Relaxed structures from a DFT study of a Si vacancy near the interface of nitrided SiO2 on the polar faces of 4H-SiC

They can include metastable forms and reference structures, such as a clean host or a free molecule. Learned potentials proposed many of the starting structures, and made any amorphous part.

A periodic cell (C166H6N26O124Si243, charge -3, net moment 1 μB), relaxed in HSE06:
565
Lattice="10.6704 11.089 0 -11.524 11.089 0 -0.4669 -0.38 26.8402" pbc="T T T"
C -3.535 11.787 0.571
C 7.562 11.798 0.552
C 3.294 7.293 0.718
C 0.21 7.95 0.706
C 1.608 13.146 0.739
C -9.492 13.154 0.734
C 2.867 18.384 0.725
C -0.224 19.032 0.658
C -0.963 2.964 0.789
C -4.762 6.525 0.779
C -1.393 14.025 0.83
C -5.186 17.608 0.779
C 1.217 5.063 0.89
N -2.722 8.791 0.919
N 8.37 8.782 0.891
N -5.69 9.564 0.905
N 5.389 9.561 0.862
N -0.552 10.971 0.927
N 10.555 10.98 0.9
C 0.79 16.143 0.891
N -1.844 5.837 1.025
N -8.645 10.249 0.968
N 2.447 10.247 0.966
N -6.517 12.466 0.956
N 4.58 12.464 0.95
N -4.427 14.697 1
N 6.674 14.7 0.993
N -7.327 15.375 1.002
N 3.773 15.37 1.001
N -2.277 16.912 1.031
Si -6.072 7.855 1.335
Si 5.033 7.863 1.319
Si -1.049 9.288 1.326
Si -3.997 10.004 1.291
Si 7.124 10.008 1.265
Si -1.792 12.223 1.34
Si -3.046 7.076 1.432
Si 1.997 8.55 1.36
Si -6.972 10.754 1.4
Si 4.149 10.755 1.393
Si -9.971 11.406 1.392
Si 1.155 11.409 1.39
Si 9.31 12.219 1.389
Si -4.848 12.995 1.381
Si 6.27 12.985 1.381
Si -7.771 13.678 1.394
Si 3.345 13.674 1.396
Si -3.47 18.187 1.431
Si 1.546 19.639 1.371
Si -1.466 20.38 1.358
Si 0.752 3.332 1.457
Si -2.308 4.131 1.465
Si 2.946 5.517 1.453
Si -0.159 6.249 1.493
Si 0.344 14.422 1.456
Si -2.746 15.237 1.464
Si -5.68 15.871 1.466
Si 5.425 15.862 1.463
Si 2.52 16.605 1.454
Si -0.586 17.358 1.498
C 6.947 9.986 3.12
C -1.259 20.182 3.12
C -1.404 1.259 3.17
C -6.085 7.774 3.236
C 4.998 7.769 3.227
C -0.969 9.239 3.234
C -3.967 10.034 3.213
C -1.841 12.22 3.239
C 0.759 3.336 3.318
C -2.278 4.117 3.325
C 2.889 5.566 3.317
C -0.116 6.29 3.341
C -3.116 7.069 3.303
C 1.997 8.495 3.252
C -6.953 10.734 3.28
C 4.133 10.74 3.276
C -9.952 11.464 3.267
C 1.15 11.463 3.275
C -4.812 12.945 3.267
C 6.284 12.956 3.262
C -7.81 13.678 3.284
C 3.289 13.68 3.285
C 0.326 14.403 3.317
C -2.689 15.171 3.325
C -5.663 15.916 3.328
C 5.432 15.924 3.325
C 2.462 16.648 3.318
C -0.535 17.333 3.344
C -3.536 18.143 3.298
C 1.612 19.578 3.261
Si 0.227 1.567 3.874
Si 2.446 3.826 3.925
Si -0.552 4.546 3.929
Si -3.535 5.334 3.936
Si 4.588 6.067 3.922
Si 1.595 6.783 3.922
Si -1.404 7.535 3.921
Si -4.392 8.301 3.882
Si 6.734 8.312 3.885
Si -7.381 9.001 3.887
Si 3.724 9.008 3.881
Si 0.728 9.734 3.89
Si -2.259 10.486 3.864
Si -5.254 11.232 3.897
Si 5.869 11.244 3.902
Si -8.262 11.951 3.904
Si 2.862 11.958 3.91
Si -0.124 12.687 3.903
Si -3.118 13.444 3.907
Si 8.02 13.409 3.88
Si -6.102 14.18 3.914
Si 5.014 14.177 3.912
Si 2.031 14.917 3.929
Si -0.966 15.64 3.938
Si -3.957 16.431 3.936
Si 4.16 17.152 3.923
Si 1.162 17.88 3.916
Si -1.806 18.667 3.888
Si 0.247 20.806 3.854
C 0.289 1.601 5.784
C 2.445 3.833 5.812
C -0.549 4.568 5.814
C -3.54 5.328 5.82
C 4.579 6.063 5.81
C 1.588 6.79 5.813
C -1.408 7.536 5.808
C -4.4 8.284 5.79
C 6.694 8.281 5.788
C -7.384 9.003 5.795
C 3.712 9.003 5.79
C 0.728 9.733 5.788
C -2.261 10.478 5.77
C -5.249 11.227 5.799
C 5.848 11.226 5.799
C -8.238 11.96 5.801
C 2.862 11.961 5.804
C -0.127 12.692 5.795
C -3.113 13.437 5.8
C 7.986 13.44 5.79
C -6.093 14.182 5.804
C 5.006 14.183 5.803
C 2.021 14.921 5.813
C -0.973 15.651 5.819
C -3.966 16.413 5.818
C 4.154 17.152 5.811
C 1.162 17.877 5.812
C -1.832 18.622 5.793
C 0.293 20.819 5.773
C 8.818 10.466 5.908
Si 0.725 3.312 6.4
Si -2.265 4.065 6.401
Si 2.877 5.557 6.417
Si -0.128 6.294 6.411
Si -3.118 7.046 6.423
Si -6.106 7.786 6.424
Si 5.007 7.787 6.421
Si 2.014 8.51 6.426
Si -0.978 9.255 6.416
Si -3.971 9.999 6.412
Si 7.178 10.009 6.401
Si -6.965 10.729 6.415
Si 4.155 10.729 6.416
Si -9.967 11.449 6.379
Si 1.158 11.457 6.404
Si 9.242 12.139 6.366
Si -1.835 12.198 6.399
Si -4.82 12.949 6.421
Si 6.297 12.942 6.409
Si -7.803 13.684 6.411
Si 3.306 13.688 6.414
Si 0.309 14.424 6.413
Si -2.69 15.177 6.408
Si -5.669 15.915 6.423
Si 5.428 15.91 6.424
Si 2.446 16.656 6.417
Si -0.562 17.405 6.403
Si -3.533 18.153 6.408
Si 1.562 19.611 6.415
Si -1.451 20.378 6.38
C -1.405 1.121 8.293
C 0.735 3.337 8.297
C -2.27 4.091 8.286
C -5.248 4.821 8.319
C 2.877 5.561 8.302
C -0.133 6.308 8.293
C -3.115 7.046 8.321
C -6.103 7.776 8.32
C 4.988 7.776 8.321
C -9.09 8.508 8.327
C 2.005 8.51 8.329
C -0.978 9.26 8.314
C -3.971 9.995 8.31
C 7.099 9.987 8.334
C -6.959 10.727 8.319
C 4.135 10.725 8.322
C -9.943 11.451 8.278
C 1.156 11.452 8.288
C -1.835 12.192 8.281
C -4.819 12.952 8.315
C 6.28 12.95 8.313
C -7.793 13.691 8.296
C 3.308 13.691 8.298
C 0.311 14.423 8.3
C -2.697 15.178 8.286
C -5.677 15.911 8.318
C 2.453 16.65 8.302
C -0.558 17.395 8.292
C -3.542 18.135 8.316
C -1.391 20.334 8.326
Si -1.007 2.831 8.865
Si -3.962 3.587 8.93
Si 1.163 5.089 8.883
Si -1.83 5.8 8.928
Si -4.825 6.544 8.942
Si 0.293 8.019 8.948
Si -2.686 8.772 8.938
Si 8.415 8.783 8.927
Si -5.681 9.495 8.944
Si -8.677 10.234 8.945
Si -11.652 10.979 8.918
Si -0.543 10.983 8.933
Si -3.539 11.719 8.932
Si 7.567 11.709 8.923
Si -6.531 12.455 8.935
Si 4.577 12.452 8.934
Si -9.496 13.161 8.877
Si 1.611 13.166 8.885
Si -1.432 13.929 8.863
Si -4.393 14.684 8.932
Si -7.381 15.414 8.943
Si 3.719 15.415 8.945
Si 0.736 16.188 8.885
Si -2.255 16.901 8.925
Si -5.248 17.64 8.938
Si -7.812 7.281 8.951
Si 3.29 7.277 8.954
Si 5.42 9.494 8.955
Si 2.432 10.234 8.953
Si -0.138 19.113 8.95
C -1.012 2.843 10.723
C -9.479 13.155 10.746
C 1.62 13.155 10.75
C -1.439 13.924 10.715
C -3.959 3.598 10.832
C 1.165 5.109 10.751
C -1.826 5.803 10.836
C -4.821 6.545 10.843
C -2.684 8.781 10.836
C -5.684 9.484 10.849
C -11.633 10.993 10.841
C -0.537 10.993 10.842
C -3.537 11.723 10.833
C 7.56 11.723 10.836
C -6.533 12.455 10.835
C 4.565 12.453 10.837
C -4.386 14.687 10.831
C 0.74 16.195 10.752
C -2.252 16.89 10.835
C -5.25 17.635 10.842
C -3.111 19.868 10.837
C -7.816 7.269 10.865
C 3.277 7.269 10.867
C 0.278 8.018 10.863
C 5.403 9.48 10.862
C -8.675 10.227 10.866
C 2.42 10.228 10.87
C -7.378 15.417 10.859
C 3.721 15.417 10.859
C -0.143 19.101 10.87
Si 0.73 3.334 11.136
Si 0.306 14.424 11.135
Si -1.389 1.144 11.424
Si -2.231 4.064 11.432
Si -3.106 7.048 11.43
Si -3.98 10.001 11.448
Si 7.117 10 11.444
Si -1.816 12.234 11.43
Si -4.827 12.964 11.433
Si 6.275 12.96 11.433
Si -2.659 15.156 11.428
Si -3.533 18.141 11.427
Si -5.231 4.82 11.472
Si 2.842 5.54 11.484
Si -0.121 6.275 11.481
Si -6.112 7.751 11.487
Si 4.984 7.751 11.491
Si -9.114 8.494 11.481
Si 1.984 8.494 11.482
Si -0.98 9.281 11.47
Si -6.962 10.726 11.454
Si 4.138 10.725 11.46
Si -9.939 11.483 11.491
Si 1.163 11.484 11.497
Si -7.823 13.689 11.453
Si 3.28 13.688 11.456
Si -5.66 15.914 11.471
Si 2.418 16.63 11.483
Si -0.547 17.366 11.482
Si -1.407 20.37 11.463
C 0.736 3.33 12.863
C 0.306 14.417 12.862
C -1.371 1.173 13.333
C -3.098 7.061 13.298
C -3.989 10.011 13.338
C 7.107 10.011 13.339
C -6.963 10.712 13.35
C -1.798 12.262 13.332
C -4.842 12.975 13.306
C 6.255 12.976 13.308
C -3.526 18.149 13.298
C -2.195 4.052 13.356
C -5.192 4.833 13.393
C 2.823 5.502 13.429
C -0.13 6.252 13.442
C -6.13 7.722 13.414
C 4.966 7.72 13.419
C -9.13 8.485 13.373
C 1.965 8.485 13.373
C -0.987 9.315 13.384
C 4.132 10.714 13.355
C -7.837 13.702 13.368
C 3.26 13.703 13.37
C -2.622 15.14 13.351
C -5.619 15.921 13.393
C 2.396 16.591 13.427
C -0.557 17.339 13.442
C -1.413 20.403 13.383
C -9.934 11.507 13.49
C 1.163 11.508 13.492
Si 0.356 1.84 13.882
Si -2.691 2.358 13.917
Si 2.209 3.736 13.878
Si -0.374 4.381 13.886
Si -3.432 5.333 13.917
Si -1.42 7.584 13.948
Si -7.415 8.983 13.923
Si 3.683 8.983 13.924
Si -2.297 10.557 13.937
Si 8.801 10.556 13.935
Si -5.272 11.252 13.935
Si 5.827 11.252 13.936
Si -0.07 12.931 13.884
Si -3.119 13.449 13.915
Si 1.782 14.826 13.876
Si -0.802 15.472 13.886
Si -3.859 16.423 13.914
Si -1.847 18.675 13.946
Si -6.546 5.962 14.049
Si 4.55 5.962 14.05
Si -4.399 8.265 13.961
Si 6.699 8.266 13.962
Si -8.193 11.979 13.996
Si 2.906 11.981 14.001
Si -6.105 14.218 13.98
Si 4.994 14.218 13.982
Si 1.565 6.732 14.077
Si -10.382 9.746 14.057
Si 0.716 9.746 14.059
Si 1.137 17.822 14.074
C 0.732 3.301 15.176
C 0.305 14.39 15.175
H -4.382 8.263 15.442
H 6.715 8.258 15.443
O -3.138 5.461 15.533
O -7.61 8.94 15.549
O -3.562 16.545 15.531
O -2.712 2.193 15.56
O 3.482 8.942 15.55
O -2.551 10.743 15.574
O 8.547 10.741 15.574
O -7.885 12.062 15.624
O 3.21 12.066 15.628
O -3.138 13.284 15.557
O 4.546 5.674 15.695
N -1.588 7.781 15.665
N -5.227 11.505 15.682
N 5.869 11.505 15.684
N -6.151 14.195 15.747
N 4.947 14.197 15.749
O 4.123 16.766 15.694
N -2.013 18.869 15.664
N 0.733 9.433 15.81
N 0.31 20.52 15.809
N 1.628 6.801 15.863
N 1.202 17.887 15.859
Si -3.606 11.85 16.177
Si 7.492 11.846 16.178
H 0.715 3.274 16.264
Si -8.97 8.441 16.275
Si 2.125 8.444 16.279
Si -6.47 12.559 16.28
Si 4.629 12.56 16.282
H 0.288 14.362 16.262
Si -2.106 6.327 16.423
Si -2.532 17.415 16.42
O -0.738 5.452 16.706
Si -0.617 8.78 16.689
Si -6.51 15.584 16.726
Si 4.589 15.587 16.727
O -1.165 16.539 16.702
Si -1.041 19.868 16.688
Si 0.608 6.267 17.177
Si 0.182 17.354 17.172
O -4.972 5.18 17.709
O -2.872 6.775 17.744
O 0.026 7.692 17.721
O -5.399 16.266 17.704
O -3.3 17.865 17.74
O -0.399 18.777 17.719
O -8.52 8.44 17.806
O 2.573 8.453 17.811
O -1.314 9.701 17.824
O -3.612 11.966 17.758
O 7.486 11.953 17.759
O -7.594 15.021 17.84
O 3.505 15.024 17.841
O -1.734 20.79 17.823
O -6.622 12.607 17.898
O 4.476 12.609 17.9
Si -4.215 6.351 18.518
Si -4.639 17.433 18.516
O 1.154 5.67 18.609
O 0.73 16.752 18.6
O -5.131 7.677 18.69
O 5.969 7.668 18.704
Si -7.525 13.673 18.749
O 0.277 0.668 18.828
O -0.141 11.752 18.82
Si 3.574 13.676 18.75
O -9.01 13.078 18.953
O 2.089 13.082 18.955
Si -1.079 10.483 19.213
Si -1.506 21.568 19.214
Si -8.637 8.861 19.342
Si 2.464 8.866 19.35
O -5.065 10.341 19.302
O 6.03 10.333 19.307
Si -3.901 11.475 19.258
Si 7.196 11.465 19.258
O -9.031 10.427 19.372
O 2.076 10.434 19.392
Si -9.805 11.836 19.567
Si 1.295 11.841 19.57
Si -5.563 8.844 19.728
Si 5.538 8.836 19.741
O -2.522 10.845 19.765
O 8.572 10.83 19.766
O -3.651 5.817 19.927
O -4.07 16.882 19.915
Si 0.681 6.386 20.029
O -7.153 8.783 19.963
O 3.946 8.773 19.97
Si 0.261 17.464 20.022
O -0.955 6.212 20.123
O 1.425 7.85 20.079
O -4.11 12.816 20.127
O 6.989 12.812 20.119
O -1.374 17.289 20.125
O 1.002 18.93 20.076
O -6.908 13.867 20.22
O 4.189 13.871 20.221
O -0.376 9.841 20.563
O -0.799 20.925 20.561
O -2.175 3.881 20.835
Si -2.292 5.51 20.751
Si -2.715 16.595 20.753
O -2.598 14.966 20.86
O -4.889 8.469 21.135
O 6.212 8.467 21.149
O -10.105 11.972 21.163
O 0.979 11.984 21.163
Si -3.181 2.698 21.323
Si -3.615 13.789 21.335
O 1.192 5.685 21.398
O 0.786 16.753 21.381
Si -6.404 13.702 21.746
Si 4.704 13.691 21.741
Si -10.887 10.699 21.834
Si 0.207 10.706 21.834
O -4.985 14.477 21.876
O 6.12 14.471 21.87
O -2.528 6.101 22.223
O -3.471 10.403 22.152
O 7.626 10.41 22.155
O -6.073 12.172 22.177
O 5.029 12.158 22.16
O -2.97 17.209 22.21
O -2.455 1.83 22.476
Si -4.483 9.204 22.498
Si 6.621 9.207 22.511
O -2.901 12.915 22.496
O -7.543 14.214 22.747
O -0.572 0.072 22.767
O -9.833 9.937 22.796
O 1.265 9.948 22.794
O -1.003 11.164 22.773
O 3.573 14.193 22.757
Si 1.297 5.797 23.008
Si -2.562 11.415 23.012
Si 8.54 11.422 23.012
Si 0.861 16.854 22.993
O -5.759 9.824 23.256
O 5.341 9.822 23.266
O -3.761 8.137 23.418
O 7.348 8.146 23.435
O 1.84 4.379 23.522
Si -3.356 6.591 23.502
O 2.35 6.928 23.458
O 1.435 15.449 23.506
Si -3.785 17.684 23.503
O 1.866 18.014 23.473
Si -6.231 11.331 23.555
Si 4.88 11.337 23.553
O -4.676 5.682 23.701
O -0.085 6.147 23.749
O -5.114 16.784 23.693
O -0.549 17.136 23.704
O -7.792 11.307 23.866
O 3.314 11.316 23.862
Si 3.182 3.666 24.039
Si 2.771 14.743 24.04
Si -9.061 10.371 24.167
Si 2.049 10.376 24.159
O -6.522 7.305 24.597
O -2.92 11.087 24.568
O 8.183 11.103 24.564
O 4.594 7.318 24.658
O 4.199 4.687 24.765
Si -5.806 5.869 24.835
Si 5.296 5.867 24.845
O -2.438 6.568 24.804
Si -8.109 7.525 24.796
Si 3.005 7.533 24.802
O -5.377 11.953 24.797
O 5.732 11.977 24.779
O 3.785 15.761 24.772
O -2.863 17.619 24.8
O -8.524 9.061 24.914
O 2.576 9.066 24.91
Si -0.958 6.064 25.117
O -10.007 11.243 25.12
O 1.098 11.235 25.126
O -8.877 13.632 25.062
O 2.217 13.63 25.069
Si -1.381 17.112 25.101
O -0.036 2.188 25.211
O -0.473 13.242 25.239
O -2.801 2.367 25.334
O -1.113 4.485 25.443
O -3.236 13.429 25.367
Si -3.918 11.941 25.545
Si 7.191 11.964 25.547
O -1.555 15.536 25.47
Si 1.424 1.667 25.708
Si 1.007 12.746 25.711
Si -1.351 2.927 25.841
Si -1.783 13.988 25.859
O 2.564 6.732 26.142
O -0.286 7.154 26.146
O 2.181 17.806 26.147
O -0.649 18.168 26.101
O -5.014 5.924 26.226
O -5.43 16.969 26.231
H 0.786 4.688 26.641
H 0.367 15.766 26.642
